Calculated properties

Cs2TiWN4 (space group I-4); MS-PBEl (remark: doubtful); average electron effective mass: 0.39 m₀
GaAl4As5 (space group I-4m2), uniaxial strain ε = -1% along [110]; r2SCAN+rVV10; average electron effective mass: 0.33 m₀
BaIn2O4 (space group I4/mmm), fixed SrIn2O4 cell; rev-vdW-DF2; average electron effective mass: 0.27 m₀
CsLaCdCl6 (space group P312); HSE06; average electron effective mass: 0.71 m₀